SiH4 on NH2/OH/NH-terminated amorphous Si2N2O (1.7/3.4/3.4 groups per nm²), molecularly adsorbed at 0.85 per nm² / HSE06-D3//r²SCAN+rVV10 (remark: not checked against measurements; one small patch, and a learned potential made the glass; the surface is metastable, as it has a lower form) / adsorbate binding energy E_b (more negative = stronger binding): -0.35 eV
Ru_i in amorphous Si2N2O, q = +2, average of the lowest-energy sites of the cells / r²SCAN (remark: this method missed its lab check; a learned potential made the glass; the guest binds to a flaw of the glass in some cells) / NN distance around Ru: 2.08 Å
zincblende Ge0.5Si0.5 in F-43m, Cr_{i} defect / HSE (remark: a lower state may be missing; a less sure level; may be too deep; less sure for a partly filled d or f shell; this method missed its lab check) / E(1+/0) - E_VBM: 1.06 eV / E_CBM - E(1+/0): 0.03 eV
amorphous phase of In-Ga-Zn-O with 3:1:2 cation stoichiometry, In atom (bonded to 6 O at 2.08 to 2.53 Å), pristine, quenched model 3 / HSE06 on r²SCAN geometries (remark: such values missed their lab check, which had only other elements; a learned potential made the glass) / ¹¹⁵In quadrupole coupling C_Q (eQV_zz/h): 218 MHz
gas-phase ligand exchange MoH2Cp2 + Zn(C2H5)2 → MoH(C2H5)Cp2 + ZnH(C2H5) / transition-state theory with Eckart tunneling on PW6B95-D3(BJ)//ωB97X-D3(BJ) (remark: not checked against measurements; part of the path wasn't followed, so the barrier may be higher) / log10 rate constant (cm3 molecule-1 s-1, 100 °C, high-P limit): -37.0 / log10 rate constant (cm3 molecule-1 s-1, 200 °C, high-P limit): -32.6 / log10 rate constant (cm3 molecule-1 s-1, 300 °C, high-P limit): -29.7 / log10 rate constant (cm3 molecule-1 s-1, 400 °C, high-P limit): -27.6
AlEt3 adsorbed on amorphous SiO2 with 4.1 OH per nm², coverage 0.69 per nm², intact / RPBE-D3//r²SCAN+rVV10 (remark: the same calculation in r2SCAN+rVV10 missed its lab check; one small patch, and a learned potential made the glass; counts from the monomer, though the vapour can be largely dimers; the surface is metastable, as it has a lower form; at best metastable, as a reacted form is lower in r2SCAN+rVV10) / adsorbate binding energy E_b (more negative = stronger binding): -0.93 eV
[FeCl(OH)(H2O)4]+ in water, octahedral, S = 5/2 / B3LYP-D4/C-PCM with no outer waters / highest harmonic frequency: 3815 cm⁻¹
an extra Mg atom in organosilicate glass (SiCOH) with one methyl group to three Si, charge +2, Fermi level at mid-gap, mean over cells' lowest sites / DD-PBE0 on r²SCAN geometries (remark: not checked against measurements; the glass is a bond-switching model) / solution energy with a gas-phase Mg atom as reference: -2.14 eV